* trigonal HfMoC [P3m1], Zr_Hf, site fraction 1/9: DFT (PBE) average DOS within approximately ±0.4 eV of the Fermi level 0.618 states/eV per atom